Simulation summary

clean p(2×2)-reconstructed Si(100) surface with asymmetric dimers, band of the symmetric C-H stretch of CH3 bonded to Si (3 modes per cell) at the reacting site after the step SiMe3(NMe2) → SiMe3* + NMe2*, computational cell 1.2 nm² in area / r²SCAN+rVV10 (remark: the product may have lower forms) / intensity-weighted ⟨ν̃_harm⟩ 2998 cm-1 / ν_anh (Morse estimate) 2868 cm-1 / harmonic frequency of the deuterated isotopologue (D replacing H) 2153 cm-1